DFT results

According to Stillinger-Weber (force field), ordered Cd0.5Hg0.5Se0.25Te0.75 (R3m, no. 160) has a shear modulus (Hill average) of 18.15 GPa, a Young's modulus (Hill average) of 47.93 GPa, an elastic constant C11 of 71.35 GPa, an elastic constant C12 of 32.90 GPa, an elastic constant C13 of 29.77 GPa and an elastic constant C33 of 73.16 GPa. At the PET-OMat-S (machine-learned potential) level, Sn3Ge2Si7 (Cm, no. 8) shows a shear modulus (Hill average) of 37.85 GPa, a Young's modulus (Hill average) of 94.66 GPa, a Poisson's ratio (Hill average) of 0.251, a Vickers hardness (empirical estimate) of 5.715 GPa, a longitudinal speed of sound in a polycrystal of 5.344 km/s and a transverse speed of sound in a polycrystal of 3.083 km/s. According to PET-OMat-S (machine-learned potential), Nb2CrZn (P4/mmm) has a shear modulus (Hill average) of 34.08 GPa, a Young's modulus (Hill average) of 95.37 GPa, an elastic constant C11 of 238.8 GPa, an elastic constant C12 of 117.9 GPa, an elastic constant C13 of 136.7 GPa and an elastic constant C33 of 175.2 GPa. At the MACE-MPA-0 (machine-learned potential) level, Cd2AlBiO6 (R3, no. 146) shows a shear modulus (Hill average) of 41.33 GPa, a Young's modulus (Hill average) of 111.8 GPa, an elastic constant C11 of 235.2 GPa, an elastic constant C12 of 113.1 GPa, an elastic constant C13 of 76.89 GPa and an elastic constant C33 of 165.0 GPa. At the MACE-MPA-0 (machine-learned potential) level, In4AsP2Te (Cmmm, no. 65) shows a shear modulus (Hill average) of 31.22 GPa, a Young's modulus (Hill average) of 80.60 GPa, a Poisson's ratio (Hill average) of 0.291, a longitudinal speed of sound in a polycrystal of 4.099 km/s, a transverse speed of sound in a polycrystal of 2.226 km/s and an elastic Debye temperature of 256.9 K. According to PET-OMat-S (machine-learned potential), NaLaAuP (F-43m, no. 216) has a shear modulus (Hill average) of 22.28 GPa, a Young's modulus (Hill average) of 59.14 GPa, an elastic constant C11 of 108.5 GPa, an elastic constant C12 of 31.11 GPa, an elastic constant C44 of 15.13 GPa and a Poisson's ratio (Hill average) of 0.327. At the PET-OMAD-S (machine-learned potential) level, BaAg2Si2 (I4/mmm) shows a shear modulus (Hill average) of 40.69 GPa, a Young's modulus (Hill average) of 102.8 GPa, an elastic constant C11 of 118.4 GPa, an elastic constant C12 of 36.67 GPa, an elastic constant C13 of 55.37 GPa and an elastic constant C33 of 120.0 GPa. At the DFT (r2SCAN) level, 4H-carborundum (external pressure of 7.5 GPa) shows a shear modulus (Hill average) of 210.2 GPa, a Young's modulus (Hill average) of 495.2 GPa, an elastic constant C11 of 567.5 GPa, an elastic constant C12 of 135.4 GPa and an elastic constant C13 of 68.75 GPa. Experimentally, SiC (4H, P63mc) at ambient pressure has a C13 of 52 GPa (300 K). Experimentally, SiC (hexagonal (4H, 6H), P63mc) at ambient pressure has a C11 of 502 GPa (single crystal, one value given for both 4H and 6H) and a C12 of 95 GPa (single crystal, one value given for both 4H and 6H). Experimentally, SiC (mixed 4H and 6H, P63mc) at ambient pressure has a Young's modulus of 440 GPa (ceramic, 1 wt% C added, 0.22 wt% O in powder, mainly 6H). Experimentally, SiC (phase not stated) at ambient pressure has a shear modulus of 179 GPa (ceramic, armour-grade tile, density 3.152 g/cm3, ultrasonic). According to rVV10, SnAs2Te4 (R-3m, no. 166) has a shear modulus (Hill average) of 23.86 GPa, a Young's modulus (Hill average) of 59.54 GPa, an elastic constant C11 of 80.71 GPa, an elastic constant C12 of 21.88 GPa, an elastic constant C13 of 27.90 GPa and an elastic constant C33 of 46.62 GPa. At the PET-OMAD-S (machine-learned potential) level, Ta2WCN2 (Pm) shows a shear modulus (Hill average) of 167.2 GPa, a Young's modulus (Hill average) of 424.8 GPa, a Poisson's ratio (Hill average) of 0.271, a longitudinal speed of sound in a polycrystal of 6.062 km/s, a transverse speed of sound in a polycrystal of 3.399 km/s and an elastic Debye temperature of 503.3 K. At the PET-OMat-S (machine-learned potential) level, MgLu2GeO6 (R-3, no. 148) shows a shear modulus (Hill average) of 78.05 GPa, a Young's modulus (Hill average) of 192.6 GPa, an elastic constant C11 of 273.9 GPa, an elastic constant C12 of 105.1 GPa, an elastic constant C13 of 34.43 GPa and an elastic constant C33 of 214.6 GPa. At the PET-OMAD-S (machine-learned potential) level, ordered In0.5Ga0.25Al0.25Sb (P-4m2, no. 115) shows a shear modulus (Hill average) of 23.27 GPa, a Young's modulus (Hill average) of 59.41 GPa, an elastic constant C11 of 80.93 GPa, an elastic constant C12 of 16.97 GPa, an elastic constant C13 of 34.39 GPa and an elastic constant C33 of 65.26 GPa. At the PET-MAD-S 1.6 (machine-learned potential) level, IrCu2 (P-3m1, no. 164) shows a shear modulus (Hill average) of 86.29 GPa, a Young's modulus (Hill average) of 223.9 GPa, an elastic constant C11 of 358.0 GPa, an elastic constant C12 of 134.1 GPa, an elastic constant C13 of 105.8 GPa and an elastic constant C33 of 269.9 GPa. At the PET-MAD-S 1.6 (machine-learned potential) level, BeMg3TeS3 (R3m, no. 160) shows a shear modulus (Hill average) of 25.18 GPa, a Young's modulus (Hill average) of 65.94 GPa, an elastic constant C11 of 95.57 GPa, an elastic constant C12 of 36.19 GPa, an elastic constant C13 of 37.07 GPa and an elastic constant C33 of 107.2 GPa. At the PET-OMat-S (machine-learned potential) level, In6PSb5 (Pmm2, no. 25) shows a shear modulus (Hill average) of 19.90 GPa, a Young's modulus (Hill average) of 51.11 GPa, a Poisson's ratio (Hill average) of 0.284, a Vickers hardness (empirical estimate) of 3.004 GPa, a longitudinal speed of sound in a polycrystal of 3.529 km/s and a transverse speed of sound in a polycrystal of 1.937 km/s. At the MACE-MPA-0+D3(BJ) (machine-learned potential) level, SrMg7O8 (P3m1, no. 156) shows a shear modulus (Hill average) of 34.74 GPa, a Young's modulus (Hill average) of 94.00 GPa, an elastic constant C11 of 155.8 GPa, an elastic constant C12 of 97.68 GPa, an elastic constant C13 of 78.68 GPa and an elastic constant C33 of 142.6 GPa.